Calculated properties

diffusion Monte Carlo on cohesion (with LDA's fixed nodes, against r2SCAN+rVV10) run on Si₃As₄ (P4̄3m, no. 215) finished: diffusion Monte Carlo correction to the cohesive energy = -0.20 eV per atom
diffusion Monte Carlo on cohesion (with LDA's fixed nodes, against r2SCAN) run on Sc₄C₃ (I4̄3d, no. 220) finished: diffusion Monte Carlo correction to the cohesive energy = -0.21 eV per atom